First-principles data

Task: estimate the GGA-PBEsol result for the band of the symmetric C-H stretch of CH2 bonded to C and N (mixed with the symmetric C-H stretch of CH3 bonded to C; 2 modes per cell) at the reacting site after the step O-SiMe3* + SiH2(NEt2)2 → O-SiH2(NEt2)* + SiMe3(NEt2) (earlier: SiMe3(NMe2) binds at O-H and loses NMe2 as HNMe2) on SiO₂(101) (α-cristobalite, 4.9 single silanols/nm²) (1.6 nm² surface cell) (remark: not checked against measurements; the product may have lower forms; rough, from few k-points).
Answer: in-plane IR intensity per cell (x + y) 35 km/mol